Calculated properties

A substitutional Na impurity at the In site (Na_In) in damiaoite (In2Pt) (1 out of 16) was studied in PBEsol, where its density of states N(E) averaged over approximately E_F ± 0.4 eV equals 0.380 states/eV per atom. Within HSE06, a substitutional Cl impurity at the B site (Cl_B) in BNi in C2/c (1 out of 16) is found to have a substitution energy E_sub of 4.70 eV. A substitutional Ga impurity at the Al site (Ga_Al) (site 2 of 4) in Al4As5In2Sb in P3m1 (1 out of 16) was studied in PBEsol, where its calculated widest DOS gap near the Fermi level E_F equals 0.290 eV and its calculated E_LUMO − E_HOMO equals 0.290 eV. The neutral Rb vacancy (V_Rb) (6-fold site) in Br6MnRb4 in R-3c (periodic cell with 44 atoms) was studied in PBEsol, where its total spin magnetic moment of the cell equals 19 Bohr magnetons and its highest spin moment of any atom equals 4.413 Bohr magnetons. Within PBEsol, Sc substituting for Nb in NbCo2 in Fd-3m (1 in 8) (remark: doubtful) is found to have a total spin magnetic moment of the cell of 3.252 Bohr magnetons and a highest spin moment of any atom of 0.221 Bohr magnetons. Ge7Sn5 in Cm was studied in PBEsol, where its ΔE_f equals 0.05 eV/atom. the (001) In2S2Se surface in C2/c (14.9 Å thick) was studied in TM, where its calculated energy gap equals 1.04 eV. Within r2SCAN+D3(BJ)-ATM, K substituting for Ti in TiO2-II in Pbcn (1 in 8) is found to have a calculated E_LUMO − E_HOMO of 1.039 eV. The (0001) surface of Ta2NbCo9 in R-3m (18.5 Å film) was studied in PBEsol, where its total magnetic moment per atom equals 0.25 μ_B/atom. GdGeNi4 in Cmmm was studied in PBEsol, where its total magnetic moment per atom equals 1.18 μ_B/atom. Within HSE06, Lu substituting for Ca in PbFCl-type CaHCl in P4/nmm (1 in 8) is found to have a calculated widest DOS gap near the Fermi level E_F of 4.139 eV, a calculated E_LUMO − E_HOMO of 0.697 eV, a total spin magnetic moment of the cell of 1 Bohr magnetons and a highest spin moment of any atom of 0.163 Bohr magnetons. Within MACE-MPA-0 (machine-learned potential), Ca2GeO6Ti in I4/m is found to have a ΔE_f of -2.85 eV/atom. the (11-20) CuKTe surface in P-6m2 (19.7 Å thick) was studied in HISS, where its calculated energy gap equals 2.12 eV. A substitutional Ga impurity at the Sn site (Ga_Sn) in IrNpSn in P-62m (doped with 16.7% gallium) was studied in PBEsol, where its density of states N(E) averaged over approximately E_F ± 0.4 eV equals 2.114 states/eV per atom, its near-E_F spin polarization equals 78.66 %, its total spin magnetic moment of the cell equals 19.86 Bohr magnetons and its highest spin moment of any atom equals 3.182 Bohr magnetons. Within WC, the (110) orthorhombic PtSi surface (6.1 Å thick) is found to have a density of states N(E) averaged over approximately E_F ± 0.2 eV of 0.377 states/eV per atom. LuMn2C2 in Fddd was studied in HSE06, where its volume per atom equals 10.9 Å³ per atom. Within LDA, the (11-20) Al4AsPSb2 surface in P3m1 (10.3 Å thick) (remark: doubtful: it includes the strain energy of another functional's geometry) is found to have a specific surface energy of 0.62 J/m^2. the (010) As2Mo surface in C2/m (9.8 Å thick) was studied in HSE06, where its calculated energy gap equals 0.00 eV. In the lab, bulk As2Mo (C2/m) shows a band gap of 0 eV (a metal, no gap). The (100) surface of InGa2P3 in C2 (17.7 Å film) was studied in HLE17, where its ionization potential equals 6.49 eV. Within HSE06, a (110)-oriented film of CaLaS2 (≈12-Å-thick layer, film plane {100} in the underlying cubic frame, outermost Ca exchanged for Pb) is found to have a density of states N(E) averaged over approximately E_F ± 0.2 eV of 0.371 states/eV per atom. Within PBEsol, the (001) B2GdRu2 surface in Fddd (9.7 Å thick) is found to have a work function Φ of 3.60 eV. Within r2SCAN, AlAu4Y5 in P4/mmm is found to have a calculated energy gap of 0.00 eV. Within LDA, the (110) Ag7Au2Ga2 surface in C2/m (9.3 Å thick) is found to have a work function Φ of 4.68 eV. AuCu2InSn4 in P-3m1 was studied in HSE06, where its density of states N(E) averaged over approximately E_F ± 0.4 eV equals 0.361 states/eV per atom.